transition-state theory on rev-vdW-DF2//r2SCAN+rVV10 run on SiOCH model surface of methylated a-SiO2 (2.8 Si-CH3/nm², 1.4 OH/nm²), reaction O-H* + HfCl4 → O-HfCl3* + HCl at a full inhibitor layer of bis(dimethylamino)dimethylsilane (bound by SiMe2(NMe2)2 + H* → SiC4H12N* + C2H7N; 0.7 per nm²), 1.45 nm² supercell, gas pressure 10 Pa (remark: not checked against measurements; one patch of a glass that a learned potential made; the slab may have a lower form; with estimated vibrations) finished: log10 of the net rate per site in s⁻¹ at 150 °C, ignoring competing reactions = -2.8, log10 of the net rate per site in s⁻¹ at 250 °C, ignoring competing reactions = -2.3, log10 of the net rate per site in s⁻¹ at 350 °C, ignoring competing reactions = -1.9
HSE06 on r2SCAN geometries run on a-InGaZnO (In:Ga:Zn = 2:1:1), O atom (bonded to 1 In, 2 Ga and 1 Zn; 3.55 Å from the defect) at interstitial H (charge -1; as a hydroxyl; nearest metals In at 2.5 Å, Zn at 2.6 Å, Ga at 2.6 Å, In at 2.6 Å and In at 3.0 Å) (remark: such values missed their lab check; a learned potential made the glass; it may ionize in a larger cell; metals trap two of the electrons, and in HSE06 such forms are almost never as stable as charge +1; includes a lasting rearrangement of the glass) finished: ¹⁷O C_Q = 3.42 MHz